* Cs2AgIrF6 [Fm-3m]: r²SCAN shifted to the HSE06 gap + SOC onset of direct absorption at 10 per μm 5.47 eV, direct absorption at 589 nm 0.00 per μm, efficiency of an ideal solar cell 0.5 μm thick by direct absorption 0.1 %
* monoclinic RuTa<sub>2</sub>(P<sub>2</sub>O<sub>7</sub>)<sub>3</sub> [P2<sub>1</sub>/c, no. 14]: r²SCAN shifted to the HSE06 gap onset of direct absorption at 10 per μm 1.43 eV, efficiency of an ideal solar cell 0.5 μm thick by direct absorption 20.2 %